Formula & Symmetry & Case & Functional & Remark & Result \\
\hline
IGZO (InGaZnO$_4$) & P2/m, monoclinic & complex of a magnesium substitutional on zinc and a vacancy on the indium sublattice, with its cations ordered, on the In site with 6 O neighbours at a mean 2.19 Å, net spin 1 μB at charge -2 and 0 μB at charge -3 & HSE06 + one-dimensional multiphonon theory & the same atoms are lower as another defect; the pair isn't bound at some charges; the carrier changes its orbital on the way; from an extrapolated curve; other routes probably dominate; such values missed their lab check badly, and real capture can be far faster & direct MPE hole capture cross section at 300 K (initial charge -3) 6.3e-15 cm²; direct MPE hole capture cross section at 150 K (initial charge -3) 8.7e-15 cm²; direct MPE hole capture cross section at 450 K (initial charge -3) 5.6e-15 cm²; C$_p$ (300 K, direct multiphonon capture, defect charge q = -3 before capture) 5.2e-08 cm³/s; E$_a$ of the hole-capture cross-section σ$_p$(T) around 300 K (initial charge state q = -3) -0.01 eV \\
gas-phase ligand-exchange reaction GaH$_2$(CH$_3$) + BH$_3$ → GaH$_3$ + BH$_2$CH$_3$ & - & - & collision-limit rate theory on r²SCAN-D4//ωB97X-D3(BJ) & not checked against measurements; no saddle was found, and the real rate may be far lower; the pair may be trapped as a complex & upper limit to log₁₀ k at 100 °C (high-pressure limit, k in cm³ molecule⁻¹ s⁻¹) -9.2; upper limit to log₁₀ k at 200 °C (high-pressure limit, k in cm³ molecule⁻¹ s⁻¹) -9.1; upper limit to log₁₀ k at 300 °C (high-pressure limit, k in cm³ molecule⁻¹ s⁻¹) -9.1; upper limit to log₁₀ k at 400 °C (high-pressure limit, k in cm³ molecule⁻¹ s⁻¹) -9.1 \\
Al–P oxidation by H2O2(aq) in AlP modeled as the AlCl2(H2O)-PH2 cluster & - & reactants plus 3 explicit H2O, etchant conc. 1 M, multistep oxidative route & ωB97M-V/SMD//B3LYP-D4 & this method missed its lab check; probably too high, as this functional overestimates saddles with a long O-O bond; includes the metal's uptake of water; the metal may hold too few waters & electronic energy of the fourth transition state relative to the separated reactants (P-O forms, Al-P breaks, O-O breaks and 2 H transfers) -44.8 kJ/mol \\
bare Rh(111) & - & band of the antisymmetric deformation of CH3 bonded to C (mixed with the umbrella of CH3 bonded to C; the lower in wavenumber of 2 such; one mode per cell) at the reacting site before the step Et* + H* → C2H6 (earlier: C2H6 dissociates at a bond to H), 1.0 nm² cell & rev-vdW-DF2 & not checked against measurements & integrated IR absorption intensity per cell, polarised along the surface normal 0.5 km/mol \\